Computed values

Q: What does HSE06 give for Au on In's site in amorphous InGaZnO4 (remark: this method failed its lab check; a learned potential made the glass)?
A: The site-to-site standard deviation of the ε(+1/0) transition level relative to the valence band maximum is 0.31 eV, the site-to-site standard deviation of the ε(0/-1) transition level relative to the valence band maximum is 0.25 eV, the site-to-site standard deviation of the ε(-1/-2) transition level relative to the valence band maximum is 0.32 eV and the site-to-site standard deviation of the ε(0/-2) transition level relative to the valence band maximum is 0.18 eV.

Task: estimate the r²SCAN+rVV10 result for Zn$_{27.3}$Al$_{18.2}$O$_{54.5}$ glass (remark: a learned potential made the glass; this method failed its lab check; its conductivities tend to be low).
Answer: κ at room temperature in the Allen-Feldman model 0.837 W/(m·K) and heat diffusivity at room temperature 0.324 mm²/s

Task: estimate the r²SCAN+rVV10 result for Hf$_{19.8}$Ta$_{10.1}$Ba$_{2.6}$O$_{67.5}$ glass (remark: a learned potential made the glass).
Answer: mass density 8.64 g cm⁻³

Task: estimate the r²SCAN result for Si$_{39.3}$Mg$_3$O$_{10.4}$N$_{47.4}$ glass (remark: a learned potential made the glass).
Answer: static relative permittivity 8.168

Q: What does r²SCAN give for amorphous Co84P16 (remark: a learned potential made the glass)?
A: The mass density is 8.275 g cm⁻³, the average CN is 12.213, the avg. bond length is 2.485 Å and the energy of formation is -0.050 eV/atom.

Q: What does r²SCAN+rVV10 give for Si$_{27.3}$Y$_{7.7}$La$_{3.5}$O$_{41.8}$N$_{19.7}$ glass (remark: a learned potential made the glass)?
A: The mass density is 3.657 g cm⁻³, the Young's modulus (Y) is 110.648 GPa, the mean coordination of the cations is 4.716, the avg. bond length is 1.974 Å and the energy of formation is -2.564 eV/atom.

Q: What does r²SCAN give for Au on Ta's site in amorphous Ta2O5 (mean over sites, Fermi level at the valence band's top, against fcc Au and bcc Ta) (remark: the same calculation in HSE06 failed its lab check; a learned potential made the glass)?
A: The defect formation enthalpy in charge state 0 is 12.39 eV, the defect formation enthalpy in charge state -1 is 13.58 eV, the defect formation enthalpy in charge state -2 is 14.54 eV, the defect formation enthalpy in charge state -3 is 17.01 eV and the defect formation enthalpy in charge state -4 is 18.98 eV.

Task: estimate the r²SCAN+rVV10 result for Ti$_{20.3}$Nb$_{7.9}$La$_{4.6}$O$_{67.2}$ glass (remark: a learned potential made the glass).
Answer: minimum thermal conductivity κ$_{min}$ at room temperature from the Cahill model 1.1 W/(m·K), high-temperature limit of the Cahill-Pohl minimum thermal conductivity 1.2 W/(m·K), speed of sound (longitudinal) 5.72 km s⁻¹ and v$_T$ 3.00 km s⁻¹

Task: estimate the r²SCAN result for Y on Hf's site in amorphous Hf2Si2O5N2 (mean over sites) (remark: the same calculation in HSE06 failed its lab check in oxides; a learned potential made the glass).
Answer: (0/−) thermodynamic transition level above the valence band edge 0.27 eV

Q: What does r²SCAN give for germanium-tellurium-selenium glass (22 at.% Ge, 55 at.% Te and 23 at.% Se) (remark: a learned potential made the glass)?
A: The static relative permittivity is 18.953.

Q: What does HSE06 give for an Ag interstitial defect (Ag$_{\mathrm{i}}$) in Al$_2$SiO$_5$ glass (site-averaged) (remark: this method missed its lab check; a learned potential made the glass; HSE06 spreads holes too much in silica; only 1 of 6 sites gave a value)?
A: The vertical defect level above E$_v$, charge state +1 to +2 is -1.03 eV and the vertical charge transition level below the CBM, charge +1 to +2 is 6.60 eV.

Task: estimate the r²SCAN+rVV10 result for amorphous Hf54Si39Al7 oxynitride with 50% N (remark: a learned potential made the glass).
Answer: harmonic c$_V$ at 500 K 0.405 J/(g K) and harmonic c$_V$ at 600 K 0.425 J/(g K)

Q: What does r²SCAN give for Hf$_{23.8}$Ta$_{6.5}$Al$_{2.3}$O$_{67.4}$ glass (remark: a learned potential made the glass)?
A: The static relative permittivity is 17.864.

Task: estimate the r²SCAN+rVV10 result for amorphous As35In17Se48 (remark: a learned potential made the glass; its conductivities tend to be high).
Answer: minimum thermal conductivity κ$_{min}$ at room temperature from the Cahill model 0.32 W/(m·K), high-temperature limit of the Cahill-Pohl minimum thermal conductivity 0.33 W/(m·K), speed of sound (longitudinal) 2.61 km s⁻¹ and v$_T$ 1.40 km s⁻¹

Task: estimate the r²SCAN+rVV10 result for arsenic-antimony-selenium glass (43 at.% As, 18 at.% Sb and 39 at.% Se) (remark: a learned potential made the glass; this method failed its lab check; its conductivities tend to be low).
Answer: κ$_{AF}$ at 100 K 0.143 W/(m·K), κ$_{AF}$ at 150 K 0.151 W/(m·K), κ$_{AF}$ at 200 K 0.154 W/(m·K), κ$_{AF}$ at 250 K 0.156 W/(m·K), κ$_{AF}$ at 400 K 0.158 W/(m·K) and κ$_{AF}$ at 500 K 0.159 W/(m·K)

Task: estimate the r²SCAN+rVV10 result for HZO glass (Hf:Zr = 83:17) (remark: a learned potential made the glass).
Answer: minimum thermal conductivity κ$_{min}$ at room temperature from the Cahill model 0.93 W/(m·K), high-temperature limit of the Cahill-Pohl minimum thermal conductivity 1.0 W/(m·K), speed of sound (longitudinal) 4.88 km s⁻¹ and v$_T$ 2.54 km s⁻¹